r2SCAN predicts that Ba4Pd3Cu (Pmm2) has a C44 of 17.5 GPa, a C55 of 14.1 GPa and a C66 of 15.5 GPa.
r²SCAN+rVV10 predicts that CsIn2Cl3 (Pmc21) has a c-axis hole effective mass of 1.4 m_e, an effective mass of holes in the a direction of 2.8 m_e and a mh* (∥ b) of 4.5 m_e.